DFT (PBEsol) gives Nb substituting for Ti in TiMoCoAl [F-43m] (12.5% Nb) a cell parameter a of 6.077 Å, a mean dopant-site bond length (CN = 8) of 2.644 Å and a volume change per atom of 0.364 %.
HSE06 hybrid DFT predicts that a selenium dopant on a germanium site ($\mathrm{Se_{Ge}}$) in chalcopyrite CdGeAs$_{2}$ (doped with 12.5% selenium) has a computed maximum bandgap in the neighbourhood of the Fermi energy of 0.296 eV and a computed energy separation between the highest filled and lowest empty states of 0.296 eV. When undoped CdGeAs2 (chalcopyrite, I-42d) is measured, the band gap is 0.54 eV.
PET-OMat-S (machine-learned potential) predicts that Sc$_{5}$As$_{4}$Se [I4/m] has a volume of 20.7 Å^3/atom.
HSEsol gives the Ba$_{2}$ThCu$_{2}$Se$_{5}$ (010) surface [C2/m] (film thickness 4.2 Å) an electron affinity (EA) of 2.47 eV.
r2SCAN meta-GGA predicts that a neutral missing oxygen atom ($\mathrm{v_{O}}$) (next to 4 Cr) in MgCr$_{2}$O$_{4}$ [Cmcm] (supercell size: 42 atoms, reference: pure elements) (remark: not the ground state) has a defect formation enthalpy ΔH$_{f}$ of 5.55 eV.
r2SCAN meta-GGA gives neutral antisite hafnium on the rhodium sublattice ($\mathrm{Hf_{Rh}}$) in Hf$_{3}$Rh$_{2}$In$_{3}$ [P31m] (supercell size: 48 atoms, reference: pure elements) a defect formation enthalpy ΔH$_{f}$ of 3.76 eV.
HSE06 hybrid DFT predicts that the Co$_{2}$Al$_{3}$ (10-11) surface [R-3m] (film thickness 4.7 Å) has a computed E$_{gap}$ of 0.00 eV.
DFT (PBEsol) predicts that a lutetium dopant on a titanium site ($\mathrm{Lu_{Ti}}$) in geikielite (MgTiO$_{3}$) [R-3] (1 out of 8) has a substitution energy E$_{sub}$ of 2.49 eV.